Simulation summary

At the r²SCAN level, the (010) Ti3B4 surface (Immm) (8.1 Å slab) shows a surface energy of 3.81 J/m2.
According to BLYP, the (100) surface of SrTcO3 (C2/m) (18.2 Å film) has an electron affinity of 2.89 eV.
According to HSE06, a substitutional Sc impurity at the Zr site in Zr3O (P6322) (sublattice concentration 1/18) has a density of states within about 0.4 eV of the Fermi level of 0.469 states/eV per atom.
At the PBEsol level, Te substituting for Sc in thortveitite (Sc2Si2O7) (C2/m) (1 in 8) shows a net spin moment of the cell of 1 μB and a largest spin moment on one atom of 0.292 μB.
At the PBEsol level, V3InC2 (P63/mmc) shows a density of states within about 0.4 eV of the Fermi level of 0.626 states/eV per atom.
At the PBEsol level, the (110) Cu4Al surface (I4/m) (12.2 Å slab) shows a surface energy of 2.03 J/m2.
According to r²SCAN, HfZrC (P3m1) has a density of states within about 0.4 eV of the Fermi level of 0.681 states/eV per atom.
At the HSE06 level, NbMo2CrN2 (P4mm) (remark: doubtful) shows a largest spin moment on one atom of 2.644 μB.
At the LDA level, the (010) NiSn2 surface (Pnma) (4.0 Å slab) shows a work function of 4.68 eV.
According to r²SCAN, the (110) Rh3Cu4 surface (I4/mmm) (5.7 Å slab) has a work function of 4.86 eV.
According to r²SCAN, a neutral Si monovacancy (site 2 of 2) in Sn3Si2 (Imma) (Sn-rich limit, 30-atom supercell) has a defect formation energy of 2.39 eV.
At the r²SCAN level, Hg4Ag2Pd3 (Fmm2) shows a density of states within about 0.4 eV of the Fermi level of 0.324 states/eV per atom and an energy of mixing from Hg4Ag5 and Hg4Pd5 in the I4/mmm structure of -22.09 meV/atom.
According to HISS+SOC, the (11-20) CsTlTe surface (P3m1) (9.9 Å slab) has a computed band gap of 1.89 eV.
At the r²SCAN level, the (110) surface of MoIr (P4/mmm) (3.9 Å film) shows a surface energy of 3.18 J/m2.
At the r²SCAN level, the (100) NaLiTe surface (Pnma) (11.4 Å slab) shows a computed band gap of 2.10 eV.
At the HISS level, 2H-ScCuO2 (P63/mmc) shows a computed widest gap near the Fermi level of 4.334 eV and a computed gap between filled and empty levels of 4.334 eV. Measurements on ScCuO2 (phase not stated) find a band gap of 3.5 eV.